Calculations on N on O's site next to interstitial H in monoclinic HfO2 in P21/c (charge -1, spin 1/2, on the O site with 3 Hf at a mean 2.08 Å, about C1 symmetry, nucleus: H with 1 N at 1.03 Å and 2 Hf at 2.39 to 2.48 Å, part of the defect, 2.39 Å from the atom with the most spin) with HSE06 (remark: this charge is never the stable one) yield a ¹H isotropic hyperfine coupling constant of 6.54 MHz, a ¹H anisotropic hyperfine constant b (A∥ = a + 2b) of 1.86 MHz, a net spin within the atom's Voronoi cell of 0.011 electrons and a s-orbital spin population in the atom's PAW sphere of 0.002 electrons.
With HSE06, we obtain for H_i in theta-alumina (charge 0, spin 1/2, about Cs symmetry, nucleus: H with 1 O at 1.52 Å, part of the defect and with the most spin) (remark: this charge is never the stable one) a ¹H isotropic hyperfine coupling constant of 950 MHz, a ¹H anisotropic hyperfine constant b (A∥ = a + 2b) of 8.05 MHz, a net spin within the atom's Voronoi cell of 0.540 electrons, a s-orbital spin population in the atom's PAW sphere of 0.248 electrons and an integrated p spin density inside the atomic PAW sphere of 0.008 electrons.